| formula | space group | method | result |
|---|---|---|---|
| Sc-W-Ru compound Sc5WRu6 | Cmmm, #65 | r²SCAN | nearest neighbours (W–Ru) 2.65 Å; nearest neighbours (Sc–Ru) 2.70 Å |
| C13H9N7O8S2Zn | C2/c, #15 | r2SCAN+rVV10 | nearest neighbours (N–H) 1.02 Å; nearest neighbours (C–H) 1.07 Å; nearest neighbours (C–O) 1.23 Å; nearest neighbours (O–N) 1.23 Å; nearest neighbours (C–N) 1.33 Å; nearest neighbours (C–S) 1.72 Å |
| Nb-W-Mo-Cr compound NbWMoCr | F-43m, #216 | r²SCAN | nearest neighbours (Nb–Cr) 2.70 Å; nearest neighbours (W–Mo) 2.70 Å |
| Ni-Ir compound NiIr2 | C2/m, #12 | r²SCAN | nearest neighbours (Ir–Ir) 2.58 Å; nearest neighbours (Ni–Ir) 2.60 Å |
| yttrium aluminum sulfide (YAlS3) | Pnma, #62 | r²SCAN | nearest neighbours (Al–S) 2.40 Å; nearest neighbours (Y–S) 2.71 Å |
| PbCsAsBr6 | P312, #149 | r2SCAN+rVV10 | nearest neighbours (As–Br) 2.66 Å; nearest neighbours (Pb–Br) 3.02 Å; nearest neighbours (Cs–Br) 3.55 Å |
| palladium gold sulfide (Pd6Au5S) | Immm, #71 | r²SCAN | nearest neighbours (Pd–S) 2.39 Å; nearest neighbours (Pd–Au) 2.71 Å |
| titanium cobalt phosphide (Ti2CoP) | P2_1/m, #11 | r²SCAN | nearest neighbours (Co–P) 2.24 Å; nearest neighbours (Ti–Co) 2.48 Å |
| Sc4GeAs3 | Pm-3m, #221 | r²SCAN | nearest neighbours (Sc–As) 2.74 Å; nearest neighbours (Sc–Ge) 2.74 Å |
| CsZnAs | P-6m2 | r2SCAN+rVV10 | nearest neighbours (Zn–As) 2.44 Å; nearest neighbours (Cs–Zn) 3.80 Å |
| Ba3LaSe4 | Cmmm | r2SCAN+rVV10 | nearest neighbours (La–Se) 3.09 Å; nearest neighbours (Ba–Se) 3.23 Å |
| sodium cadmium hafnium oxide (Na2CdHfO4) | P2/m, #10 | r²SCAN | nearest neighbours (Hf–O) 2.09 Å; nearest neighbours (Cd–O) 2.28 Å; nearest neighbours (Na–O) 2.36 Å |
| rubidium titanium iodide (RbTiI3) | C2/m, #12 | r2SCAN+U+rVV10 | nearest neighbours (Ti–I) 2.91 Å; nearest neighbours (Rb–I) 3.64 Å |
| V5Mo4 | I4/mmm | r²SCAN | nearest neighbours (V–V) 2.62 Å; nearest neighbours (Mo–Mo) 2.64 Å; nearest neighbours (V–Mo) 2.64 Å |
| Ag3SiI2F6 | C2/m | r²SCAN | nearest neighbours (Si–F) 1.70 Å; nearest neighbours (Ag–F) 2.58 Å; nearest neighbours (Ag–I) 2.68 Å |
| FeSbS | Pbca, #61 | r²SCAN | nearest neighbours (Fe–S) 2.18 Å; nearest neighbours (Sb–S) 2.56 Å |
| rubidium scandium thorium telluride (Rb3Sc2ThTe6) | C2/m, #12 | r2SCAN+rVV10 | nearest neighbours (Sc–Te) 2.99 Å; nearest neighbours (Th–Te) 3.13 Å; nearest neighbours (Rb–Te) 3.52 Å |
| rubidium ruthenium fluoride (Rb3RuF6) | P-1, #2 | r²SCAN | nearest neighbours (Ru–F) 1.98 Å; nearest neighbours (Rb–F) 2.67 Å |
| La-Au-Ga compound La2Au6Ga3 | R-3c, #167 | r²SCAN | nearest neighbours (Au–Ga) 2.58 Å; nearest neighbours (La–Au) 3.23 Å |
| Co2RuGaC | P4/mmm | r²SCAN | nearest neighbours (Co–C) 1.87 Å; nearest neighbours (Ru–C) 1.99 Å; nearest neighbours (Ru–Ga) 2.65 Å |
| Sc-Hf-Ir-Ga compound ScHfIrGa | P4mm, #99 | r²SCAN | nearest neighbours (Hf–Ir) 2.78 Å; nearest neighbours (Sc–Ir) 2.86 Å; nearest neighbours (Sc–Ga) 2.88 Å |
| Y4CNSe2 | P2/m, #10 | r²SCAN | nearest neighbours (Y–C) 2.51 Å; nearest neighbours (Y–N) 2.52 Å; nearest neighbours (Y–Se) 2.89 Å |
| K3CaPu2O9 | Cm | r2SCAN+U | nearest neighbours (Pu–O) 1.93 Å; nearest neighbours (Ca–O) 2.28 Å; nearest neighbours (K–O) 2.91 Å |
| Na6Sr3P4S16 | R3m | r²SCAN | nearest neighbours (P–S) 2.05 Å; nearest neighbours (Na–S) 2.77 Å; nearest neighbours (Sr–S) 2.92 Å |
| PuB3H12 | Fm-3c, #226 | r²SCAN | nearest neighbours (B–H) 1.23 Å; nearest neighbours (Pu–H) 2.37 Å |
| Ag6Ga8Sn | R-3 | r²SCAN | nearest neighbours (Ga–Ga) 2.66 Å; nearest neighbours (Ag–Ga) 2.70 Å; nearest neighbours (Ag–Sn) 3.01 Å |
| ScFeNiP2 | I-4m2 | r²SCAN | nearest neighbours (Fe–P) 2.22 Å; nearest neighbours (Ni–P) 2.22 Å; nearest neighbours (Sc–P) 2.88 Å |
| Nb2Ir2SnGe | Pm | r²SCAN | nearest neighbours (Nb–Ir) 2.55 Å; nearest neighbours (Ir–Ge) 2.58 Å; nearest neighbours (Ir–Sn) 2.65 Å |
| indium antimonide (InSb) | P4_2/mnm, #136 | r2SCAN+rVV10 | nearest neighbours (In–Sb) 2.81 Å |
| Ti10Ga6C | P-31m | r²SCAN | nearest neighbours (Ti–C) 2.16 Å; nearest neighbours (Ti–Ga) 2.63 Å; nearest neighbours (Ti–Ti) 2.66 Å |
| rubidium terbium holmium selenide (Rb3TbHo2Se6) | C2/m, #12 | r2SCAN+rVV10 | nearest neighbours (Ho–Se) 2.86 Å; nearest neighbours (Tb–Se) 2.88 Å; nearest neighbours (Rb–Se) 3.39 Å |
| potassium bismuth copper chloride (KBiCuCl6) | C2, #5 | r2SCAN+U+rVV10 | nearest neighbours (Cu–Cl) 2.30 Å; nearest neighbours (Bi–Cl) 2.62 Å; nearest neighbours (K–Cl) 3.09 Å |